Calculated properties

formula  symmetry  case  method  shortest interatomic distance to H at the core in charge state +1 [Å]  q_Löwdin(H) at the dislocation core, defect charge q = +1 [e]  separation between the most favourable binding site and the centre of the dislocation core in charge state +1 [Å]  excess Voronoi volume of its most stable site in the clean dislocation core, for charge state +1 [%]
GaAs  F-43m  interstitial H at the Ga core of the Frank partial of vacancy type, Burgers vector 1/3⟨111⟩, line along ⟨110⟩, fault plane (111), lowest core structure found, one defect per 16.0 Å of line  r2SCAN  1.69  -0.12  3.1  0.2
aluminum antimonide (AlSb)  F-43m  interstitial H at the core of the 30° Shockley partial dislocation with Al core atoms, Burgers vector 1/6⟨112⟩, line along ⟨110⟩, glide plane (111), core structure: glide set, with its core atoms paired along the line, one defect per 17.5 Å of line  r2SCAN  1.72  -0.21  0.6  -1.0